1. ZnAlCu<sub>2</sub>Mg<sub>8</sub> (P422, No. 89), +1% [001] uniaxial strain: DFT (r2SCAN) average lateral strain -0.214 %
2. AgY<sub>2</sub>O<sub>2</sub> (I4/mmm, No. 139): MACE-MPA-0 (machine-learned potential) formation energy -2.49 eV per atom
3. V<sub>2</sub>TaHf<sub>3</sub> (P4mm, No. 99): rVV10 D(E) averaged from about 0.4 eV below to about 0.4 eV above E<sub>F</sub> 1.324 states/eV per atom
4. wurtzite BeO (P63mc), +1.5% biaxial strain in the (11-20) plane, other dimensions held: hybrid DFT (HSE06) calculated minimum direct energy gap 9.172 eV [observed: unstrained BeO (P63mc): band gap 10.6 eV]